According to r2SCAN+rVV10, trisilylamine adsorbed on bare RuAl(110) (coverage 1.00 per nm², reacted: split into Si3NH4 (on Al and Ru) and 5 × H (on Ru), 5 Si-H bonds opened) has a length of the shortest adsorbate-to-surface Si-Al bond of 2.53 Å, a length of the shortest adsorbate-to-surface Si-Ru bond of 2.35 Å and a length of the shortest adsorbate-to-surface H-Ru bond of 1.78 Å.